MgScCu₄ in F-43m; WC; electronic DOS in a window of about ±0.4 eV centered on the Fermi energy 0.513 states/eV per atom
TaVIr₂O₈ in Immm, ε_biax = -1% in the (001) plane; r²SCAN; electronic DOS in a window of about ±0.4 eV centered on the Fermi energy 0.305 states/eV per atom; spin polarization near E_F 23.31 %; largest on-site spin moment 1.027 μB; strain energy E_s 4.847 meV per atom; half-trace of the in-plane stress tensor (compression negative) -7.328 GPa